Pt on Ta's site in amorphous TaN (mean over sites) was studied in DFT (r2SCAN) (remark: not checked against measurements; a learned potential made the glass; some hops don't start from their lowest state; only 2 sites gave a value; sites were chosen for an easy hop of the host's atom), where its binding energy to a neighbouring Ta vacancy (positive if they attract) equals 0.26 eV.
Within DFT (r2SCAN), Y_Ta in a-Ta$_{50}$Si$_{20}$N$_{30}$ (mean across local environments, one per site) (remark: not checked against measurements; a learned potential made the glass; sites were chosen for an easy hop of the host's atom) is found to have a binding energy to a neighbouring Ta vacancy (positive if they attract) of 0.80 eV, a barrier to hop into a neighbouring Ta vacancy of 0.66 eV and an activation energy of the vacancy hop relative to Ta's own (barrier difference less binding) of -1.94 eV.
Within RPBE on r²SCAN geometries, La on Ta's site in amorphous Ta4N (mean over sites) (remark: not checked against measurements; a learned potential made the glass; only 1 site gave a value; sites were chosen for an easy hop of the host's atom) is found to have a binding energy to a neighbouring Ta vacancy (positive if they attract) of 0.00 eV, a barrier to hop into a neighbouring Ta vacancy of 0.12 eV and an activation energy of the vacancy hop relative to Ta's own (barrier difference less binding) of -1.39 eV.